Calculated properties

At the DFT-r2SCAN level, Cd4O3S (space group I-42m, tetragonal) shows a magnetic moment per atom of 0.00 μB/atom.

At the r²SCAN+rVV10 level, CdCsIn3 (space group I4mm, tetragonal) shows a magnetic moment per atom of 0.00 μB/atom.

At the DFT-r2SCAN level, Pu2C3-type C3La2 shows a magnetic moment per atom of 0.00 μB/atom.

According to DFT-HSE06, AsI5Sr4 (space group C2/m, monoclinic) has a magnetic moment per atom of 0.00 μB/atom.

According to DFT-r2SCAN, Cd4MgTh (space group P6/mmm, hexagonal) has a magnetic moment per atom of 0.00 μB/atom.

At the DFT-r2SCAN level, PaMg2Rh3 (space group Cmmm) shows a magnetic moment per atom of 0.00 μB/atom.

At the r²SCAN+rVV10 level, F5RbS (space group Pnma, orthorhombic) shows a magnetic moment per atom of 0.00 μB/atom.

According to r²SCAN+U, Mn2VO5 (space group Pnma) has a magnetic moment per atom of 0.50 μB/atom.

According to vdW-DF-cx, SiS2 (space group P21/c) has a magnetic moment per atom of 0.00 μB/atom.

According to DFT-r2SCAN, Sc4ZrO (space group R-3m) has a magnetic moment per atom of 0.00 μB/atom.

According to DFT-r2SCAN, chalcopyrite-type P2SnZn has a magnetic moment per atom of 0.00 μB/atom.

According to DFT-r2SCAN, Zr2GeSi3 (space group Pmmn) has a magnetic moment per atom of 0.00 μB/atom.

According to r²SCAN+rVV10, Hg2MgS3 (space group Imm2, orthorhombic) has a magnetic moment per atom of 0.00 μB/atom.

At the DFT-r2SCAN level, MgS2Zn (space group Pmn21, orthorhombic) shows a magnetic moment per atom of 0.00 μB/atom.

According to HSE06+D3, AlTe (space group R3m, rhombohedral) has a magnetic moment per atom of 0.00 μB/atom.

According to DFT-r2SCAN, AsC4Ti6 (space group P63/mmc, hexagonal) has a magnetic moment per atom of 0.00 μB/atom.